Simulation summary

HSE06, without spin-orbit coupling run on SiCH3 [P-3], wavelength: 355, thickness: 2000, diameter: 50, bias: 3, gap: HSE06, bands: semilocal finished: calculated bandgap of the photodiode absorber = 2.26 eV
HSE06, with r2SCAN's spin-orbit correction run on PbAg3Li3Br8 [R3m], wavelength: 266, thickness: 1200, diameter: 40, bias: 3, gap: HSE06, bands: semilocal finished: calculated bandgap of the photodiode absorber = 3.13 eV
HSE06, with r2SCAN's spin-orbit correction run on In2MgTe4 [R-3m], wavelength: 850, thickness: 1500, diameter: 30, bias: 3, gap: HSE06, bands: hse06 finished: calculated bandgap of the photodiode absorber = 0.88 eV
HSE06, with r2SCAN's spin-orbit correction run on Zn4BaSe5 [P-4m2], wavelength: 355, thickness: 2000, diameter: 80, bias: 5, gap: HSE06, bands: semilocal finished: calculated bandgap of the photodiode absorber = 2.07 eV